rev-vdW-DF2 predicts that the reaction Co(EtCp)2* → Co(cyclo[C(CHCH3)CHCHCHCH])(EtCp)* + H* on Si-terminated CoSi2(111) precovered with 16.1 Si per nm² (A = 1.49 nm²) (remark: this method missed its lab check on clean surfaces' barriers) has an activation barrier from the adsorbed reactant of 1.27 eV and an energy of the transition state relative to the gas-phase reactant of -0.47 eV. HSE06 on r2SCAN+rVV10 geometries predicts that a substrate-free Hf$_{0.5}$Zr$_{0.5}$O$_2$ film 6 cation layers thick, cut parallel to the (100) plane of the antipolar Pbca crystal (indexed with a = 10.0 Å, b = 5.2 Å, c = 5.1 Å, alternating Hf/Zr layers, coverage of 2 HCl per 27 Å² surface cell on each side) (remark: not checked against measurements; the bare film is only metastable; sensitive to the arrangement of H) has a change in ionisation energy from the bare film (from the bulk band edge, mean of both faces) of 1.06 eV. optB88-vdW//rev-vdW-DF2 predicts that the reaction Rh(Cp)* + H* → Rh* + CpH* on Rh(100) (remark: the same calculation in rev-vdW-DF2 missed its lab check; only an estimate, as no saddle converged) has an activation barrier from the separately adsorbed reactants of 1.60 eV. RPBE//rev-vdW-DF2 predicts that the reaction Si2H6* + Cl* → SiH3SiH2* + HCl* on Ni-terminated δ-Ni2Si(100) (axes b < a < c) precovered with 5.7 Cl per nm² (A = 1.05 nm²) (remark: the layer rearranges into a higher form than its reference, and a lower one may exist; it may split as it lands) has an activation barrier from the separately adsorbed reactants of 1.54 eV. LAK on r2SCAN geometries gives an O atom (bonded to 1 In and 2 Ga; to 2 In and 2 Ga without the defect; 2.47 Å from the defect) at interstitial H (charge -1; as a hydroxyl; nearest metals Ga at 2.3 Å, Ga at 2.5 Å, Ga at 2.5 Å, Ga at 2.6 Å and In at 3.0 Å) in amorphous In-Ga oxide (In:Ga = 1:2) (remark: such values missed their lab check; a learned potential made the glass; metals trap two of the electrons, and in HSE06 such forms are almost never as stable as charge +1; includes a lasting rearrangement of the glass) a quadrupole coupling C_Q of ¹⁷O of 3.86 MHz. LAK on r2SCAN geometries gives Zn$_2$SnO$_4$ (P$_{4122}$) doped with Ce on 6.25% of the Sn sites (7.7×10²⁰ cm⁻³) (neutral dopants on a regular lattice, r2SCAN cell of the dopant-free crystal, SOC off) (remark: not checked against measurements) a computed mean energy of the impurity band in the gap (above the valence band edge) of 2.29 eV, a computed bottom of the impurity band in the gap (above the valence band edge) of 2.29 eV, a computed top of the impurity band in the gap (above the valence band edge) of 2.29 eV, a filling of the impurity band in the gap of 0.0 %, a share on Ce of the impurity band in the gap of 100 % and a share on Ce's neighbors of the impurity band in the gap of 0.0 %. r2SCAN+rVV10 predicts that the ligand transfer F* + AlH(CH3)2 → H* + AlF(CH3)2, which hands H to a top In atom (originally bonded to 3 O and 3 F) on In$_2$O$_3$(111) (bixbyite, Ia-3, fluorinated surface, 3.4 F/nm²) (cell area 1.78 nm²) has a zero-point correction to the transition-state energy (relative to the separated reactants) of 0.06 eV and a zero-point correction to the reaction energy (from the separated reactants to the separated products) of -0.01 eV. PBEsol ΔSCF on r2SCAN geometries predicts that a Hf atom (bonded to 6 O at 2.05 to 2.37 Å and 1 N at 2.09 Å; bonded to the added N; 2.8 Å into the orthorhombic Hf0.5Zr0.5O2 from the electrode's outer plane that the polarization points towards) at interstitial N (1.5 Å outside the electrode's outer plane that the polarization points towards) in a stack of orthorhombic-phase Hf$_{0.5}$Zr$_{0.5}$O$_2$ with TiN(111) top and bottom electrodes and 5.6 O atoms added per nm² (remark: atoms' shifts narrowly missed their lab check; one small model of the interface; the oxide has a head-to-head domain wall; includes a wider rearrangement of the stack; without the defect, a final state screened by an electron from the metal, up to 1 eV under the poorly screened one; a final state screened by an electron from the metal, up to 1 eV under the poorly screened one; the frozen core made Hf's shifts 21% too large in test molecules) has a core-level Hf 4f binding-energy shift (relative to the same atom without the defect) of -0.44 eV, an initial-state part of the Hf 4f shift (relative to the same atom without the defect) of -0.49 eV and a final-state (screening) part of the Hf 4f shift (relative to the same atom without the defect) of 0.05 eV. r2SCAN+rVV10 gives rock salt ZnO with Li on 8.33% of the cation sites and Y on 8.33% of the cation sites (stress-free, one quasi-random Zn40Li4Y4O48 cell) (remark: not checked against measurements) a lattice constant a of 4.304 Å. r2SCAN on HSE06 geometries predicts that Si on Hf's site next to Si on Hf's site in HfO2 (space group Pca21) (charge -1, spin 1/2, about C1 symmetry, nucleus: Si with 3 O at 1.65 to 1.69 Å, part of the defect and with the most spin) (remark: this charge is never the stable one; the electron may be partly the host's own; the isotropic part lacks core polarization) has an isotropic ²⁹Si hyperfine coupling a of -1513 MHz and an axial ²⁹Si hyperfine coupling b (A∥ = a + 2b) of -59.8 MHz. r2SCAN gives a Zn atom (bonded to 4 O; 3.44 Å from the defect) at an O vacancy with one H 2.9 Å away (charge -1; as H on metal; the missing O was bonded to 2 Ga and 1 Zn; the metals nearest to the vacant site are In at 2.1 Å, In at 2.1 Å, Zn at 2.2 Å, Zn at 3.3 Å and Ga at 3.4 Å) in amorphous In-Ga-Zn oxide (In:Ga:Zn = 2:1:2) (remark: such values missed their lab check; a learned potential made the glass; it may ionize in a larger cell; metals trap two of the electrons, and in HSE06 such forms are almost never as stable as charge +1; includes a lasting rearrangement of the glass) a quadrupole coupling C_Q of ⁶⁷Zn of 35.2 MHz and a field-gradient asymmetry η of 0.20. r2SCAN+rVV10//rev-vdW-DF2 gives the reaction H2* → 2 H* on Ru(0001) precovered with 2.9 CH2CHCH2 per nm² (1.02 nm² cell) (remark: not checked against measurements) a reaction energy (each species adsorbed separately) of -0.84 eV. HSE06 gives a pair made of an interstitial H atom and an Al atom occupying a Si lattice site (H$_{i}$–Al$_{Si}$) in zircon-type HfSiO$_4$ (charge +1, spin 1/2, about C1 symmetry, nucleus: Si with 4 O at 1.62 to 1.63 Å, 3.43 Å from the atom with the most spin) a net spin on the atom (in its Voronoi cell) of -0.001 electrons and a net p spin on the atom (in its PAW sphere) of -0.001 electrons. r2SCAN molecular dynamics predicts that one impact of a neutral 5 eV Cl atom on uncovered Cu(111) substrate (normal incidence, impact parameters 0.71 and 1.90 Å to two top-layer Cu atoms, slab at 0 K, depth measured from the topmost host atom, positive inward) (remark: one trajectory, not a mean) has a depth of the projectile (at 1.3 fs) of -3.22 Å, a depth of the projectile (at 11.4 fs) of -2.59 Å, a depth of the projectile (at 21 fs) of -1.96 Å, a depth of the projectile (at 31.9 fs) of -1.36 Å, a depth of the projectile (at 34.1 fs) of -1.31 Å and a depth of the projectile (at 53.8 fs) of -1.41 Å. DD-PBE0 on HSE06 geometries gives a pair made of a N atom occupying an O lattice site and a Li atom occupying a Zn lattice site (NO–LiZn) in ZnO (charge -1, spin 1/2, about C3v symmetry, nucleus: O with 1 Li at 1.92 Å and 3 Zn at 1.93 to 1.94 Å, 3.35 Å from the atom with the most spin, mean of 3 alike) an isotropic ¹⁷O hyperfine coupling a of -1.53 MHz, an axial ¹⁷O hyperfine coupling b (A∥ = a + 2b) of -1.19 MHz, a quadrupole coupling eQVzz/h of ¹⁷O of 2.82 MHz and a net spin on the atom (in its Voronoi cell) of 0.005 electrons. ωB97M-V/SMD//B3LYP-D4 predicts that the aqueous cleavage of the Zr-O bond of Zr(OH)F2-OZr(OH)3 (a cluster model of ZrO2) by F⁻ (3 further explicit waters, etchant at 1 mol/L, a path on which the metal first binds the new group) (remark: this method missed its lab check; includes the metal's uptake of water; the metal may hold too few waters; forms with a further bridge, which can be much lower, were left out) has a Gibbs energy of the reactant complex relative to the separated reactants (25 °C) of -68.2 kJ/mol, a Gibbs energy of the first transition state relative to the separated reactants (Zr-F forms and H transfer, 25 °C) of -50.4 kJ/mol, a Gibbs energy of the first intermediate relative to the separated reactants (with the bond whole and a new group other than water on the metal, 25 °C) of -120.6 kJ/mol, a Gibbs energy of the second transition state relative to the separated reactants (H transfer, 25 °C) of -75.8 kJ/mol, a Gibbs energy of the second intermediate relative to the separated reactants (with the bond whole and a new group other than water on the metal, 25 °C) of -136.8 kJ/mol and a Gibbs energy of the third transition state relative to the separated reactants (Zr-O breaks, 25 °C) of -73.4 kJ/mol. r2SCAN+rVV10 gives bilayer GaS (parallel, AbbA BccB → AbbA CaaC sliding) (+4% equibiaxial strain, bottom-up stacking notation, uppercase anions) (remark: not checked against measurements) a 2D elastic constant C11 of one layer of 72.1 N/m and a 2D elastic constant C12 of one layer of 13.5 N/m. HISS + transition-state theory with a kT/h prefactor predicts that a Ge dangling bond (backed by two Si and one Ge) near the interface of SiO2 on relaxed Si0.5Ge0.5(001) (0.5 Å into the Si0.5Ge0.5 from interface 2, total charge -1, reaction: Ge-H + H in a bond of the channel → bare Ge + H2) (remark: one path at one site in one model; the bonds that change differ from those named; may include a change elsewhere in the stack; the same calculation in HSE06 missed its lab check) has a log10 of the zero-point-corrected forward rate per second (at 125 °C) of -1.4, a log10 of the zero-point-corrected forward rate per second (at 400 °C) of 4.7, a log10 of the zero-point-corrected reverse rate per second (at 125 °C) of -6.9 and a log10 of the zero-point-corrected reverse rate per second (at 400 °C) of 1.4. PBEsol on HSE06 geometries predicts that a pair made of a C vacancy and a vanadium atom occupying a Si lattice site in 4H-SiC (4H polytype, charge 0, spin 1/2, on the hexagonal site of C and the hexagonal site of Si, about Cs symmetry, nucleus: C with 3 Si at 1.86 to 1.89 Å and 1 V at 2.05 Å, 2.05 Å from the atom with the most spin, mean of 2 alike) has an isotropic ¹³C hyperfine coupling a of -12.9 MHz, an axial ¹³C hyperfine coupling b (A∥ = a + 2b) of -0.49 MHz and a net spin on the atom (in its Voronoi cell) of -0.006 electrons. r2SCAN gives a pair made of a native N interstitial and an Al atom occupying a Ga lattice site (N$_{i}$–Al$_{Ga}$) in GaN (charge 0, C1 symmetry, local vibrational mode: the 5th highest of 6, in a phonon gap) (remark: its lab check passed, but had no case like this) an isotope shift of the harmonic wavenumber (¹⁵N in place of ¹⁴N at the defect's N) of -0.3 cm-1. r2SCAN+rVV10 predicts that the band of the Si-H stretch of SiH2 bonded to three Ir (the lower in wavenumber of 2 such; one mode per cell) at the reacting site before the step SiH3* → SiH2* + H* (earlier: SiH4 dissociates at its bond to H) on bare Ir(111) (1.0 nm² cell) (remark: such values missed their lab check in r2SCAN+rVV10; one H had left the Si atom beforehand, which the equation doesn't show) has a harmonic wavenumber of 2120 cm-1, an anharmonic wavenumber (Morse estimate) of 2038 cm-1 and a harmonic wavenumber with D in place of H of 1522 cm-1. ωB97X-D3(BJ) gives the gas-phase protolysis Ti(NH2)2I2 + NH3 → Ti(NH2)3I + HI a reaction entropy at 298 K and 1 bar of -7.6 J/(mol K) and a zero-point contribution to the reaction enthalpy of -11.5 kJ/mol. r2SCAN gives oxygen vacancy near the a-La$_2$O$_3$/a-SiO$_2$ interface (layer: amorphous La$_2$O$_3$, distance from interface 2: 0.8 Å, bonded atoms: 3 La + 1 Si) (remark: one site in one model; the defect moves or rebonds away from this site; not converged with the cell's size; the same calculation in HSE06 missed its lab check) a transition level above valence band of amorphous La2O3 (+1/0) of 1.55 eV. rev-vdW-DF2 gives B at a subsurface interstitial site of Si-terminated NbSi$_2$(10$\bar{1}$2) (areal boron concentration 1.0 nm⁻², lowest-energy configuration with the atom 2.15–4.3 Å below the surface) a height of B above the clean surface's top atoms of -3.60 Å, a distance from B to the nearest Si of 2.01 Å and a Bader charge of B of -1.80 e.